DFT results

Calculations on the ordered Mg0.25Cd0.75Te(100) surface (Amm2) (MgCdTe2 termination above Cd2Te2, from the bulk band edges) with r2SCAN+rVV10 yield a valence band maximum below the vacuum level of 5.61 eV.
Calculations on Li_Mg in CaFe2O4-type magnesium aluminate with r2SCAN with HSE06 band edges (remark: further charges may be stable) yield a 300 K emission peak width (FWHM) for capture of a CBM electron by the 0 charge state of 0.92 eV.
With r²SCAN, we obtain for the aluminum phosphate(10-12) surface (P6222) (O termination above O) a surface energy γ of 1.18 J m-2.
Calculations on the ScAu4(121) surface (I4/m) (ScAu4 termination above ScAu4) with r²SCAN yield a surface energy γ of 1.19 J m-2.